Cu2Zn5Ga12 in C2/m by r²SCAN -> V_zz(Cu) 0.52 ×10²¹ V/m², EFG asymmetry (Cu) 0.90, Cu quadrupolar coupling magnitude 2.74 MHz, highest zero-field quadrupole resonance frequency of the Cu nuclei 1.55 MHz
rhombohedral Rb2NaRh3F12 in R-3m by r²SCAN -> m_h* (ab plane) 6.4 m_0, c-axis hole effective mass 29 m_0